Computed values

| crystal | symmetry | case | functional | work function Φ [eV] |
|---|---|---|---|---|
| L12 ZrIr3 | Pm-3m | (111) surface | PBE | 4.70 |
| Ba2La4Rh11 | P-3m1 | (0001) surface | PBE | 1.73 |